First-principles data

[PET-OMat-S+D3(BJ) (machine-learned potential)] ScAl4N5 (space group I-4m2): B_0 = 184 GPa
[DFT (r2SCAN)] PtPdNi4 (space group F-43m): B_0 = 214 GPa
[PET-MAD-S 1.6 (machine-learned potential)] Rb2NaMgF6 (space group Fm-3m): B_0 = 42 GPa
[SevenNet-l3i5 (machine-learned potential)] Sr2RhGa (space group R3m): B_0 = 18 GPa